{"compound": "Ge at the Cu(111)/TaN(0001) coincidence interface with Ta-terminated WC-type TaN", "system": "one solute atom per 0.66 nm², with TaN strained -0.6% and -0.6% to fit a 4:3 surface-cell match at 30° rotation", "method": "PBEsol", "remark": "the same calculation in r2SCAN missed its lab check; an idealized interface, with no sites tried inside the TaN; the conductor would break within itself first", "change in Griffith work of interfacial separation per solute atom (Rice-Wang, negative if embrittling), solute on the copper fracture surface [eV]": -0.39}
{"compound": "W on the Ni sublattice at the Σ5 (210)[001] symmetric tilt GB of NiSi2 with the fluorite structure", "system": "area per solute atom of 1.30 nm²", "method": "r2SCAN", "remark": "not checked against measurements; the cut leaves faces that lie above the crystal's plain ones", "change in ideal work of separation per segregant atom, Rice-Wang thermodynamic model, segregant at its most favourable site on either fracture surface (negative if embrittling) [eV]": 0.90, "segregation-induced change in ideal work of fracture per unit area, solute at its most stable site on either fracture surface [J/m²]": 0.11, "surface binding energy of the solute with respect to a substitutional site in bulk NiSi2, most stable site on either fracture surface, negative for binding [eV]": -0.82}
{"compound": "Zn at the coincidence-site interface joining Rh(111) to TiN(001)", "system": "one solute atom per 1.00 nm², with TiN strained 2.4% and -0.8% to fit a 16:11 surface-cell match at 4.3° rotation", "method": "PBEsol", "remark": "the same calculation in r2SCAN missed its lab check; an idealized interface, with no sites tried inside the TiN", "Rice-Wang change in work of separation per solute atom, solute on the TiN fracture surface (negative if embrittling) [eV]": 1.98}
{"compound": "Sc at the Σ9 (221)[1-10] symmetric tilt grain boundary in bcc Mo", "system": "one solute atom per 0.89 nm²", "method": "PBEsol", "remark": "only its sign in r2SCAN was checked against measurements", "Rice-Wang change in work of separation per solute atom, solute left in its as-cleaved position (negative if embrittling) [eV]": -0.08}
{"compound": "Mn at the coincidence interface of Mo(110) with β-Si3N4(0001)", "system": "one solute atom per 1.05 nm², matched at 15:2 surface cells, rotated by 19.5°, Si3N4 strained by 3.6% and 1.5%", "method": "PBEsol", "remark": "the same calculation in r2SCAN missed its lab check; an idealized interface, with no sites tried inside the Si3N4; the fracture surfaces are metastable; the parted face has a broken bond, near which the guest sits; includes a transfer of charge that parted faces wouldn't have", "Rice-Wang change in work of separation per solute atom, solute on the Si3N4 fracture surface (negative if embrittling) [eV]": -1.29}
{"compound": "interstitial F at the coincidence interface of Al-terminated θ-CuAl2(001) with N-terminated WC-type TaN(0001)", "system": "one solute atom per 1.08 nm², matched at 3:15 surface cells, rotated by 15°, TaN strained by 0.1% and -3.7%", "method": "PBEsol", "remark": "the same calculation in r2SCAN missed its lab check; an idealized interface, with no sites tried inside the TaN; it's nearly two separate defects in one place; the fracture surfaces are metastable; the conductor would break within itself first", "Rice-Wang change in work of separation per solute atom, solute on the TaN fracture surface (negative if embrittling) [eV]": -1.43}
{"compound": "Al3Sc (L12, Cu3Au structure type), Σ5 (310)[001] symmetric tilt GB, Ni on Sc site", "system": "area per solute atom of 1.06 nm²", "method": "r2SCAN", "remark": "not checked against measurements", "Rice-Wang change in work of separation per solute atom, solute left in its as-cleaved position (negative if embrittling) [eV]": 0.84, "areal change in separation energy caused by the solute, with no solute rearrangement to other sites on the fracture surface [J/m²]": 0.13, "surface binding energy of the solute with respect to a substitutional site in bulk Al3Sc, solute left in place on cleavage, negative for binding [eV]": -0.38}
{"compound": "sodium impurity at the CSL Σ5 (310)[001] symmetric tilt boundary in fcc copper", "system": "area per solute atom of 0.81 nm²", "method": "RPBE", "remark": "only its sign in r2SCAN was checked against measurements", "Rice-Wang change in work of separation per solute atom, solute left in its as-cleaved position (negative if embrittling) [eV]": -0.72}
{"compound": "Ge at the (21-31) twin boundary in hcp Ru", "system": "area per solute atom of 0.93 nm²", "method": "PBEsol", "remark": "only its sign in r2SCAN was checked against measurements", "change in ideal work of separation per segregant atom, Rice-Wang thermodynamic model, segregant at its most favourable site on either fracture surface (negative if embrittling) [eV]": -1.45}
{"compound": "substitutional Al on a Si site at the C54 TiSi2(001)/bcc Ta(110) coincidence interface", "system": "1.18 nm²/solute atom, surface cells 6:15, twist θ = 10.7°, ε(Ta) = 1.6% and 0.2%, a < b < c", "method": "RPBE", "remark": "the same calculation in r2SCAN missed its lab check; an idealized interface, with no sites tried inside the Ta; the conductor would break within itself first", "Rice-Wang change in work of separation per solute atom, solute on the TiSi2 fracture surface (negative if embrittling) [eV]": 0.00}
{"compound": "Ti substituting for Al at the Σ5 (210)[001] symmetric tilt grain boundary in RuAl with the CsCl structure", "system": "area per solute atom of 1.19 nm²", "method": "PBEsol", "remark": "not checked against measurements", "change in ideal work of separation per segregant atom, Rice-Wang thermodynamic model, segregant at its most favourable site on either fracture surface (negative if embrittling) [eV]": 0.11}
{"compound": "Ag at the Rh(111)/β-Si3N4(0001) coincidence interface", "system": "one solute atom per 1.56 nm², with Si3N4 strained 2% and 2% to fit a 25:3 surface-cell match at 30° rotation", "method": "r2SCAN", "remark": "this method missed its lab check; an idealized interface, with no sites tried inside the Si3N4; the host has moments that may be an artifact; the fracture surfaces are metastable", "change in Griffith work of interfacial separation per solute atom (Rice-Wang, negative if embrittling), solute on the rhodium fracture surface [eV]": -0.04, "ΔW_sep (solute on the Rh fracture surface) [J/m²]": 0.00}
{"compound": "titanium on Ru sites in the RuAl(110) / N-terminated TiN(111) coincidence interface", "system": "one solute atom per 1.64 nm², with TiN strained 1.7% and -1.2% to fit a 13:21 surface-cell match at 11.3° rotation", "method": "PBEsol", "remark": "the same calculation in r2SCAN missed its lab check; an idealized interface, with no sites tried inside the TiN", "Rice-Wang change in work of separation per solute atom, solute on the TiN fracture surface (negative if embrittling) [eV]": -1.41}
{"compound": "Si solute in the Σ19 (331)/[1-10] symmetrical tilt grain boundary of fcc Al", "system": "area per solute atom of 0.87 nm²", "method": "RPBE", "remark": "only its sign in r2SCAN was checked against measurements", "change in ideal work of separation per segregant atom, Rice-Wang thermodynamic model, segregant at its most favourable site on either fracture surface (negative if embrittling) [eV]": -0.21}
{"compound": "Al-segregated Ir(111)/Ti(0001) coincidence interface", "system": "area per solute 1.02 nm², surface cell ratio 16:13, relative rotation 13.9°, residual Ti strain 2.7% / 2.7%", "method": "PBEsol", "remark": "the same calculation in r2SCAN missed its lab check; an idealized interface, with no sites tried inside the Ti; the interface's composition is only metastable; a lower structure may exist; the conductor would break within itself first", "change in Griffith work of interfacial separation per solute atom (Rice-Wang, negative if embrittling), solute on the titanium fracture surface [eV]": 1.54}
{"compound": "substitutional Mo on Cu sites at the (112)[1-10] symmetric tilt grain boundary of θ-phase CuAl2", "system": "area per solute atom of 0.83 nm²", "method": "r2SCAN", "remark": "not checked against measurements; the fracture surfaces are metastable", "change in ideal work of separation per segregant atom, Rice-Wang thermodynamic model, segregant at its most favourable site on either fracture surface (negative if embrittling) [eV]": 0.15, "segregation-induced change in ideal work of fracture per unit area, solute at its most stable site on either fracture surface [J/m²]": 0.03, "surface binding energy of the solute with respect to a substitutional site in bulk CuAl2, most stable site on either fracture surface, negative for binding [eV]": -1.02}
{"compound": "interstitial H at the Σ5 (310)[001] symmetric tilt grain boundary in rock-salt TiN", "system": "area per solute atom of 0.57 nm²", "method": "r2SCAN", "remark": "not checked against measurements", "change in ideal work of separation per segregant atom, Rice-Wang thermodynamic model, segregant at its most favourable site on either fracture surface (negative if embrittling) [eV]": -0.64, "segregation-induced change in ideal work of fracture per unit area, solute at its most stable site on either fracture surface [J/m²]": -0.18, "surface binding energy of the solute with respect to an interstitial site in bulk TiN, most stable site on either fracture surface, negative for binding [eV]": -3.21}
{"compound": "interstitial C at the coincidence interface of Si-terminated CoSi2(111) with bcc Ta(110)", "system": "area per solute 1.22 nm², surface cell ratio 5:8, relative rotation 24.7°, residual Ta strain 0.5% / -1.5%", "method": "RPBE", "remark": "the same calculation in r2SCAN missed its lab check; an idealized interface, with no sites tried inside the Ta; it's nearly two separate defects in one place; on the faces it's nearly two separate defects; the conductor would break within itself first", "Rice-Wang change in work of separation per solute atom, solute on the CoSi2 fracture surface (negative if embrittling) [eV]": 1.78}
{"compound": "Sn_Ti substitutional defect at the (131) twin boundary in C54-type TiSi2", "system": "0.73 nm² of boundary area per solute atom, cell axes in order of increasing length a, b, c", "method": "r2SCAN", "remark": "not checked against measurements; may depend strongly on the coverage", "Rice-Wang change in work of separation per solute atom, solute left in its as-cleaved position (negative if embrittling) [eV]": -1.68, "areal change in separation energy caused by the solute, with no solute rearrangement to other sites on the fracture surface [J/m²]": -0.37, "surface binding energy of the solute with respect to a substitutional site in bulk TiSi2, solute left in place on cleavage, negative for binding [eV]": -2.16}
{"compound": "P at the coincidence interface of Rh(111) with Ti(0001)", "system": "one solute atom per 1.00 nm², matched at 16:13 surface cells, rotated by 13.9°, Ti strained by 1.6% and 1.6%", "method": "RPBE", "remark": "the same calculation in r2SCAN missed its lab check; an idealized interface, with no sites tried inside the Ti; the conductor would break within itself first", "change in Griffith work of interfacial separation per solute atom (Rice-Wang, negative if embrittling), solute on the rhodium fracture surface [eV]": -0.86}
{"compound": "P at the coincidence-site interface formed by Ru(0001) and wurtzite-type AlN(000-1) with N termination", "system": "one solute atom per 0.76 nm², with AlN strained 0.5% and 0.5% to fit a 4:3 surface-cell match at 30° rotation", "method": "r2SCAN", "remark": "this method missed its lab check; an idealized interface, with no sites tried inside the AlN", "change in Griffith work of interfacial separation per solute atom (Rice-Wang, negative if embrittling), solute on the ruthenium fracture surface [eV]": -0.82, "ΔW_sep (solute on the Ru fracture surface) [J/m²]": -0.17}
{"compound": "substitutional Cu on Si sites at the (103)[010] symmetric tilt grain boundary of C11b-WSi2", "system": "area per solute atom of 1.00 nm²", "method": "RPBE", "remark": "not checked against measurements", "Rice-Wang change in work of separation per solute atom, solute left in its as-cleaved position (negative if embrittling) [eV]": 0.79}
{"compound": "Ca at the coincidence interface of Cu(111) with bcc Ta(110)", "system": "one solute atom per 0.78 nm², matched at 14:10 surface cells, rotated by 10.2°, Ta strained by 3.1% and -2.7%", "method": "RPBE", "remark": "the same calculation in r2SCAN missed its lab check; an idealized interface, with no sites tried inside the Ta; the conductor would break within itself first", "change in Griffith work of interfacial separation per solute atom (Rice-Wang, negative if embrittling), solute on the copper fracture surface [eV]": -1.30}
{"compound": "F at the coincidence interface between Mo(110) and bilayer graphene", "system": "one solute per 1.12 nm² of interface, 16:22 surface-cell match, rotation angle 6.2°, graphene under -0.1% and -2.6% in-plane strain", "method": "r²SCAN+rVV10", "remark": "the same calculation in r2SCAN missed its lab check; an idealized interface, with no sites tried inside the graphene", "change in Griffith work of interfacial separation per solute atom (Rice-Wang, negative if embrittling), solute on the molybdenum fracture surface [eV]": -1.42, "ΔW_sep (solute on the Mo fracture surface) [J/m²]": -0.20}
{"compound": "Ru_Sc substitutional defect at the coincidence-site interface of Al3Sc(111) and Ta-terminated WC-structured TaN(0001)", "system": "one solute atom per 0.87 nm², with TaN strained -1.6% and -1.6% to fit a 1:4 surface-cell match at 0° rotation", "method": "r2SCAN", "remark": "this method missed its lab check; an idealized interface, with no sites tried inside the TaN; the host has moments that may be an artifact; the conductor would break within itself first", "Rice-Wang change in work of separation per solute atom, solute on the TaN fracture surface (negative if embrittling) [eV]": 1.81, "change in work of separation per unit area, solute on the TaN fracture surface [J/m²]": 0.33}
{"compound": "S at the coincidence-site interface joining Ru(0001) to TiN(001)", "system": "one solute atom per 1.01 nm², with TiN strained 3.1% and -0.2% to fit a 16:11 surface-cell match at 4.3° rotation", "method": "PBEsol", "remark": "the same calculation in r2SCAN missed its lab check; an idealized interface, with no sites tried inside the TiN", "Rice-Wang change in work of separation per solute atom, solute on the TiN fracture surface (negative if embrittling) [eV]": 0.37}
{"compound": "Ta substituting for Ti at the coherent interface of C54 TiSi2(001) with O-terminated α-quartz SiO2(0001)", "system": "one solute atom per 0.59 nm², matched at 1:1 surface cells, rotated by 0.1°, SiO2 strained by -2.9% and -3.4%, with a the shortest axis and c the longest", "method": "r2SCAN", "remark": "this method missed its lab check; an idealized interface, with no sites tried inside the SiO2; the host has moments that may be an artifact; the conductor would break within itself first; the fracture surfaces are metastable; the bare oxygen-rich face may have a lower form", "Rice-Wang change in work of separation per solute atom, solute on the TiSi2 fracture surface (negative if embrittling) [eV]": -0.03, "change in work of separation per unit area, solute on the TiSi2 fracture surface [J/m²]": -0.01}
{"compound": "Ag at the coincidence interface of Ru(0001) with Ta-terminated WC-type TaN(0001)", "system": "one solute atom per 1.01 nm², matched at 16:13 surface cells, rotated by 13.9°, TaN strained by 2.2% and 2.2%", "method": "r2SCAN", "remark": "this method missed its lab check; an idealized interface, with no sites tried inside the TaN; the host has moments that may be an artifact; the conductor would break within itself first", "change in Griffith work of interfacial separation per solute atom (Rice-Wang, negative if embrittling), solute on the ruthenium fracture surface [eV]": -1.08, "ΔW_sep (solute on the Ru fracture surface) [J/m²]": -0.17}
{"compound": "palladium at the Mo(110)//bcc Ta(110) coincidence interphase boundary", "system": "area per solute 0.63 nm², surface cell ratio 9:8, relative rotation 19.5°, residual Ta strain 1.1% / 1.1%", "method": "r2SCAN", "remark": "this method missed its lab check; an idealized interface, with no sites tried inside the Ta; an atom of the conductor has entered the other material", "change in Griffith work of interfacial separation per solute atom (Rice-Wang, negative if embrittling), solute on the molybdenum fracture surface [eV]": -1.28, "ΔW_sep (solute on the Mo fracture surface) [J/m²]": -0.32}
{"compound": "interfacial P in the Ru(0001)/Ti(0001) coincidence cell", "system": "area per solute 1.01 nm², surface cell ratio 16:13, relative rotation 13.9°, residual Ti strain 2.2% / 2.2%", "method": "PBEsol", "remark": "the same calculation in r2SCAN missed its lab check; an idealized interface, with no sites tried inside the Ti; a lower structure may exist; the conductor would break within itself first", "change in Griffith work of interfacial separation per solute atom (Rice-Wang, negative if embrittling), solute on the ruthenium fracture surface [eV]": -0.88}
{"compound": "C at the Σ11 (113)[1-10] symmetric tilt grain boundary in fcc Ag", "system": "one solute atom per 0.70 nm²", "method": "RPBE", "remark": "only its sign in r2SCAN was checked against measurements", "change in ideal work of separation per segregant atom, Rice-Wang thermodynamic model, segregant at its most favourable site on either fracture surface (negative if embrittling) [eV]": -0.05}
{"compound": "N at the Σ13 symmetric tilt grain boundary of bcc W with boundary plane (510) and tilt axis [001]", "system": "area per solute atom of 0.77 nm²", "method": "PBEsol", "remark": "only its sign in r2SCAN was checked against measurements", "Rice-Wang change in work of separation per solute atom, solute left in its as-cleaved position (negative if embrittling) [eV]": -1.04}